DFT results

## clean (100) surface of TiN, bis(ethylbenzene)molybdenum adsorbed on a full inhibitor layer of bis(dimethylamino)dimethylsilane (bound by SiMe2(NMe2)2 → SiC4H12N* + C2H6N*; 1.1 per nm²), less one molecule per cell,, 1.78 nm² supercell
r²SCAN+rVV10 results
shortest carbon–titanium distance, from the molecule to the surface: 2.38 Å
shortest hydrogen–titanium distance, from the molecule to the surface: 1.88 Å
shortest molybdenum–nitrogen distance, from the molecule to the surface: 2.17 Å
elevation of the precursor's Mo above the highest non-hydrogen atom of the undisturbed layer: -0.8 Å
adsorbate net charge from Bader analysis: -0.29 e